Computed values

With r2SCAN, we obtain for the (012) facet of YBi<sub>2</sub>Cu<sub>3</sub>O<sub>3</sub>Se<sub>3</sub> (space group Pmmn) a surface energy of 0.54 J/m2.
With r2SCAN, we obtain for the (4-3-11) facet of Th-Pt compound Th<sub>3</sub>Pt<sub>4</sub> (space group R-3) a surface energy of 1.27 J/m2.